Simulation summary

## MgO2Zn in P-6m2, hexagonal, (11-20)-oriented surface, 8.8 Å thin film
HSE06@PBE results
electron affinity: 3.39 eV

## Cd2Te3Zn in Imm2, orthorhombic, (100)-oriented surface, 6.7 Å thin film
r2SCAN results
electron affinity: 3.49 eV

## wurtzite magnesium telluride in P63mc, hexagonal, (10-10)-oriented surface, 15.8 Å thin film
LDA results
electron affinity: 3.60 eV

## TlCl in Fm-3m, (001) surface, 9.8 Å film
PBE0@PBE results
electron affinity: 2.15 eV

## AlTaO4 in C2/m, (100) surface, 11.6 Å film
PBEsol results
electron affinity: 3.79 eV

## ZrGeO4 (zirconium germanate) in C2/m, monoclinic, (100)-oriented surface, 16.9 Å thin film
r2SCAN results
electron affinity: 2.85 eV

## wurtzite ZnTe in P63mc, (11-20) surface, 8.6 Å film
PBEsol results
electron affinity: 3.22 eV
experimental value: ZnTe (F-43m): electron affinity = 3.5 eV (approximate value)

## Li2O6SbTa in R-3, rhombohedral, (11-20)-oriented surface, 7.8 Å thin film
r2SCAN results
electron affinity: 4.70 eV